DFT-PBE predicts that zinc-blende ZnS (space group F-43m) (remark: doubtful: the k-mesh, or the interpolation on it, may be too coarse) has an energy relative to the P63mc (form 1) structure of -1.17 meV/atom.
DFT-PBEsol gives zinc-blende carborundum an energy relative to the P63mc (form 1) structure of 1.39 meV/atom.